First-principles data

r2SCAN's bands fitted to HSE06's (with spin-orbit coupling) gives CdCu2Se2SiTe2 (space group Fmm2, #42) an energy gap E_g of the band structure used, at the HSE06+SOC level of 1.08 eV.
r2SCAN+U predicts that La2O6TiV (space group P21/c, #14) has a calculated Kane energy at the minimum direct band gap of 0.08 eV, a calculated absorption onset relative to the band gap of 0.16 eV, an optical anisotropy Δn (589 nm) of 0.137 and a refractive index at 589 nm of 1.76.
HSE06 hybrid DFT predicts that KBa2CrO4(PO4) (space group R3m) has a cell volume per atom of 15 Å3/atom.
HSE06 hybrid DFT predicts that InS3Ta (space group Pnma, #62) has a calculated direct band gap of 0.27 eV.
r2SCAN meta-GGA predicts that Ti3MoC4 (space group Cmmm) (spin-orbit: if heavy) has a logarithmic average phonon frequency ω_log of 29.8 meV, a clean-limit λ_L (r2SCAN, SOC-corrected where applicable) of 55 nm, an intrinsic coherence length ξ_0 (r²SCAN, SOC-corrected where applicable) of 40 nm, a spread of the SC gap Δ(k) over the FS (r2SCAN, incl. any SOC correction) of 79 % and a λ × mean-squared phonon energy from r2SCAN (SOC correction included, if any) of 1426 meV².
r2SCAN+rVV10 predicts that CdCs4HgSn2 (space group P-1, #2) has an elastic shear modulus of 4 GPa and a Young's modulus E of 11 GPa.
r2SCAN+rVV10 predicts that Ac2PbSe (space group P4/mmm) has a cell volume per atom of 36 Å3/atom.
r2SCAN meta-GGA predicts that Ir2Si2TaV (space group P-4m2, #115) has a cell volume per atom of 16 Å3/atom.